Simulation summary

crystal, system, theory, remark, mean length of the O atom's bonds to the host (in the second atomic layer) [Å], mean length of the O atom's bonds to the host (in the fourth atomic layer) [Å], mean length of the O atom's bonds to the host (in the sixth atomic layer) [Å]
hydrogen-covered GaN(0001), "neutral O atom on N's site, H coverage of 3/4 monolayer, surface supercell of 1.05 nm²", r2SCAN+rVV10, "the polar slab has an unscreened field; the reference has a trapped carrier, so it depends on that one's depth", 2.03, 2.03, 2.03